Computed values

[DFT (LDA)] Y2InSbO7 [Ama2]: direction-averaged hole mass mh (harmonic mean) = 2.183 m_0